| Compound | Symmetry | Method | Computed energy band gap [eV] |
|---|---|---|---|
| ClCoGaS2 | C222 | r2SCAN | 1.65 |